| Crystal | Space group | Method | Remark | Total magnetic moment per atom [μB/atom] |
|---|---|---|---|---|
| ZrMn2GaGe | I4mm | r²SCAN | - | 0.00 |
| RbLiFe2O4 | P6322, no. 182 | r2SCAN+U | - | 0.00 |
| CaPbSb2O8 | P-1, no. 2 | r²SCAN | - | 0.00 |
| Zr3As2Se4 | Immm, no. 71 | r2SCAN+D4 | - | 0.00 |
| Sc2TiAl | Cmcm, no. 63 | r²SCAN | the magnetic order is undecided | 0.52 |
| Li3Nb6O11 | P-3m1, no. 164 | r²SCAN | the magnetic order is undecided | 0.15 |
| LaGdO2 | R-3m | r²SCAN | - | 0.00 |
| ScGaTiO5 | P21/c, no. 14 | r2SCAN+U | - | 0.00 |
| CsPaTe3 | Pm-3m, no. 221 | HSEsol | - | 0.00 |
| TiMnP | P-62m, no. 189 | r²SCAN | - | 0.00 |
| LiCuMg6O8 | Fm-3m, no. 225 | r2SCAN+U | - | 0.00 |
| ZnTa2N4 | P-3m1, no. 164 | r²SCAN | - | 0.00 |
| PrZn3WN5 | Ima2, no. 46 | r²SCAN | 4f moments left out | 0.00 |
| Dy2MgS4 | Cmc21, no. 36 | PBEsol | 4f moments left out | 0.00 |
| AcThPaO6 | Imm2, no. 44 | r²SCAN | - | 0.00 |
| ZnGeSiO5 | R3, no. 146 | r²SCAN | - | 0.00 |